crystal & space group & system & theory & remark & relaxation volume in charge state -1 with the Fermi level at the valence band maximum [Å³] & ΔV_rel (q = -1, EF = EC) [Å³] & lower bound over defect orientations of the formation energy change per unit tensile biaxial strain in the (001) plane, charge -1, Fermi level at VBM [meV/%] & maximum dE_f/dε over defect orientations for biaxial tensile strain in the (001) plane, q = -1, EF at the VBM [meV/%] & strain derivative of the defect formation energy for uniaxial stress along [110] (tensile strain positive), charge state -1, EF at the VBM, minimum over defect orientations [meV/%] & strain coefficient of the formation energy (tension positive) for uniaxial loading along [110] with free lateral relaxation, most positive over orientations, charge -1, Fermi level at EV [meV/%] \\
\hline
zinc blende GaP & F-43m, cubic & vacancy-H pair (Vac_P–H_i), minimum-energy configuration at every charge state & DFT-HSE06 & not checked against measurements & -10.7 & -7.6 & 13 & 175 & -15 & 160 \\